{"compound": "CsAuO", "space_group": "I4/mmm, #139", "method": "DFT-HSE06", "calculated band gap [eV]": 2.5}
{"compound": "SrLaCuH6", "space_group": "P3m1, #156", "method": "r2SCANh", "calculated band gap [eV]": 1.5}
{"compound": "Ba2CuPdO4", "space_group": "Pmma, #51", "method": "r2SCAN+rVV10", "largest atomic moment [μB]": 0.57, "magnetisation [T]": 0.00, "lead of parallel spins over the best other order [meV per magnetic atom]": -6}
{"compound": "BaUO3", "space_group": "Imma", "method": "DFT-r2SCAN", "formation energy [eV per atom]": -3.4, "observed": "BaUO3 (cubic, Pm-3m): formation enthalpy = -1690 kJ/mol (298.15 K, derived from samples BaUO3.20 and BaUO3.06, solution calorimetry)"}